Computed values

When InGa7P6Sb2 (Pm, no. 6) is calculated with r2SCAN+rVV10, the computed widest gap in the density of states around EF is 0.750 eV and the computed E_gap (HOMO-LUMO) is 0.750 eV.
When Vac(Ga)^× (site 3 of 5) in Ga7AlSb8 (Pmm2, no. 25) (32-atom cell) is calculated with r2SCAN+D3(BJ)-ATM, the computed widest gap in the density of states around EF is 0.502 eV and the computed E_gap (HOMO-LUMO) is 0.000 eV.
When Pb(i)^× in Pb2CdSSe2 (I4mm, no. 107) (30-atom cell) is calculated with MS-B86bl, the computed widest gap in the density of states around EF is 0.348 eV and the computed E_gap (HOMO-LUMO) is 0.000 eV.
When Mn(Li) (11-fold site) in Li4CaSb2 (R-3m, no. 166) (1 in 28) is calculated with HSE06 (remark: doubtful: the moment doesn't fit the electron count, so bands are partly filled on this k-mesh), the computed widest gap in the density of states around EF is 0.977 eV, the computed E_gap (HOMO-LUMO) is 0.000 eV, the net μ_spin per cell is 4.75 μ_B and the largest on-site spin moment is 4.402 μ_B.